Simulation summary

At the HSE06 level, a Si dangling bond (backed by two O and one Si) with added S near the interface of SiO2 on Si0.75Ge0.25(110) strained to Si (d_int = 1.4 Å (in a-SiO2, from interface #1)) (remark: one site in one model; a metastable level; a lower structure may be missing; the passivant also bonds to other atoms; this method missed its lab check) shows a transition level above valence band of Si0.75Ge0.25 (+1/0) of 0.13 eV.